Calculated properties

According to ωB97M-V/SMD//B3LYP-D4, the first intermediate in the aqueous cleavage of the Ge-Ge bond of Ge(OH)3-GeH3 (a cluster model of germanium) by F⁻ with NH4⁺ (3 further explicit waters, etchant at 1 mol/L, its parts already together, associative path; at this point: adduct) has a Ge-Ge Wiberg bond order (bond to the leaving group) of 0.90, an intrinsic atomic orbital charge on the central Ge of 1.36 e, an intrinsic atomic orbital charge on the leaving Ge of 0.25 e and a Ge-F Wiberg bond order (new bond) of 0.36.
According to optB88-vdW//rev-vdW-DF2, Pt(CH₃)₂(CO)₂(ads) → Pt(CH₂)(CH₃)(CO)₂(ads) + H(ads) on Si-terminated PtSi(011), axes b < a < c, at an Si precoverage of 15.8 nm⁻² (slab area 1.58 × 10⁻¹⁴ cm² per cell) (remark: the same calculation in rev-vdW-DF2 missed its lab check on clean surfaces' barriers; the surface itself rearranges; the search may have missed a lower arrangement of the layer; a lower path, on which other bonds change too, may exist; it binds differently on the clean surface) has an energy of the transition state less that on the clean surface, both relative to the gas of 0.88 eV.
According to HSE06 ΔSCF on r2SCAN+rVV10 geometries, an O atom (in C8H21HfN2O2; bonded to H and C; accepting 2 H bonds from O, donating an H bond to O) of the adsorbed product of the step O-Hf(NEtMe)3* + glycol → O-Hf(NEtMe)2(OCH2CH2OH)* + HNEtMe (earlier: Hf(NEtMe)4 binds at O-H and loses NEtMe as HNEtMe) on α-cristobalite SiO₂(101) surface with 4.9 single silanol groups per nm² (surface concentration Γ = 0.61 nm⁻²) (remark: not checked against measurements; the product may have lower forms) has a core-level O 1s binding-energy shift (relative to O bonded to H and C in gaseous glycol, a mean over 2 such atoms) of 0.20 eV.
At the DFT (r2SCAN) level, an O atom (bonded to 4 In; 2.97 Å from the defect) at an O vacancy holding one H (charge +1; as H on metal; the missing O was bonded to 4 In; nearest metals In at 2.1 Å, In at 2.1 Å, In at 2.5 Å, In at 2.9 Å and Zn at 3.7 Å) in a-In–Ga–Zn–O with cation ratio In:Ga:Zn = 10:1:1 (remark: such values missed their lab check; a learned potential made the glass) shows a quadrupole coupling C_Q of ¹⁷O of 2.65 MHz and a field-gradient asymmetry η of 0.88.
According to rev-vdW-DF2, the band of the Hf-Cl stretch of Cl bonded to Hf (one mode per cell) at the reacting site before the step O-H* + O-HfCl3* → (O)2HfCl2* + HCl (earlier: HfCl4 binds at O-H and loses Cl as HCl) on hydroxylated (1̄11) face of monoclinic-phase ZrO₂ with bridge-bonded OH at an areal density of 4.5 nm⁻² (computational cell 1.3 nm² in area) (remark: such values missed their lab check in r2SCAN+rVV10; less sure, as it couples to atoms that were held) has a harmonic wavenumber of 335 cm-1.
According to HSE06-D3(BJ)//r2SCAN+rVV10, the etch step *OH + *OH → *O + H2O(g) (H2O forming from OH and a neighbouring OH; once the site has reacted with 2 HF) on m-HfO₂(1̄11), clean surface (periodic surface cell, 1.31 nm² in area) (remark: not checked against measurements; other bonds change too; the initial surface may have a lower form; the reference surface relaxed to a lower form) has a reaction energy (to the separated products) of 3.07 eV and a reaction energy (to the separated products, at the best site found) of 1.57 eV.
At the DFT (r2SCAN) level, Rh at the Σ7 (321)/[1̄11] symmetric tilt GB in bcc Mo (area per solute atom of 0.93 nm²) (remark: not checked against measurements) shows a free-surface segregation energy from a substitutional site in bulk Mo (negative if bound) (solute at its most stable site on either fracture surface) of -1.34 eV.
At the HSE06 on r2SCAN geometries level, an In atom (bonded to 6 O; 3.98 Å from the defect) at an O vacancy holding one H (charge +1; as H on metal; the missing O was bonded to 3 In; nearest metals In at 2.0 Å, In at 2.3 Å, In at 3.4 Å, In at 3.6 Å and In at 3.8 Å) in amorphous In-Zn oxide (In:Zn = 2:1) (remark: such values missed their lab check, which had only other elements; a learned potential made the glass; the sign means little, as η is near 1) shows a quadrupole coupling C_Q of ¹¹⁵In of 190 MHz.
According to r2SCAN with a full core hole, an O atom (neighbours Ga at 1.84 Å (which has 4 O), Ga at 1.86 Å (4 O), In at 2.15 Å (5 O)) in amorphous In-Ga oxide (In:Ga = 1:5) (defect-free, quenched sample 6, 1 eV broadening, energy scale calibrated to ZnO's measured peak) (remark: such values missed their lab check; a learned potential made the glass) has an onset of the O K-edge absorption (where the cross-section reaches 0.25 Mb) of 532.78 eV, a centroid of the O K-edge absorption (over 528 to 548 eV) of 538.44 eV, a peak energy of the O K-edge absorption (1st of 3 peaks) of 534.2 eV, a peak energy of the O K-edge absorption (2nd of 3 peaks) of 536.1 eV and a peak energy of the O K-edge absorption (3rd of 3 peaks) of 540.2 eV.
According to RPBE, P substituting for Al at the Σ5 (310)[001] symmetric tilt grain boundary in θ-CuAl2 (with 1.1 solute atoms per square nanometre) (remark: not checked against measurements; may include another fault beside the boundary) has a segregation energy from the same sort of site in bulk CuAl2 (negative if bound) (most stable site) of -0.50 eV.
According to DFT (r2SCAN), an N dangling bond (backed by two Si) with Se in place of the N near the interface of SiO2 on Si3N4 (4.4 angstroms inside the Si₃N₄ (amorphous) from interface 1) (remark: one site in one model; not checked against measurements) has a passivation reaction energy (negative if exothermic) exchanging atoms with trigonal Se and N2 molecules (Fermi level at mid-gap of amorphous Si3N4) of 0.33 eV.
At the DFT (r2SCAN) level, vacant O site near the junction of HfSiO₄ with the (001) surface of Si (in a-HfSiO₄ at a distance of 4.0 Å from interface 1, where the upper Si(001) surface meets HfSiO₄, position coordinated to 2 Hf and 1 Si) (remark: one site in one model; shallow levels aren't counted; includes a wider rearrangement of the stack; a nearby site is lower; a lower state of another sort isn't counted; the defect moves or rebonds away from this site; a lower structure may be missing) shows a stable charge with the Fermi level at the VBM of Si of 2 e and a stable charge with the Fermi level at the CBM of Si of 0.00 e.